Calculated properties

Y2Fe2In (space group Cmmm)
functional: OFR2
remark: doubtful: it includes the strain energy of another functional's geometry
formation energy: -0.2 eV/atom

Mg2Zn4S4TeSe (space group Cm)
functional: WC
remark: doubtful: it includes the strain energy of another functional's geometry
formation energy: -0.9 eV/atom

Nb4Co4InGa (space group P4/m), 1 + 1 superlattice
functional: GGA-PBEsol
volume: 14 Å³/atom

La2Rh2Pd2BiSbAs2 (space group P4mm), m/n superlattice, m = 1, n = 1
functional: vdW-DF-C09
density of states within about 0.4 eV of the Fermi level: 0.453 states/eV per atom

ordered Mg0.5Cd0.5Se (space group P4/mmm)
functional: TM
computed band gap: 0.0 eV

PdPt2NiSi2 (space group P3m1)
functional: r²SCAN
density: 11.88 g/cm³
mean distance to the nearest neighbour: 2.392 Å
lattice constant a: 3.906 Å
lattice constant c: 6.470 Å
mean distance from Si to its 7 nearest neighbours: 2.410 Å

TiNbMoCu (space group Pmmm), 1 + 1 superlattice
functional: BEEF-vdW
density of states within about 0.4 eV of the Fermi level: 0.912 states/eV per atom

americium(III) oxybromide (space group P4/nmm)
functional: GGA-PBEsol
magnetic moment: 2.0 μB/atom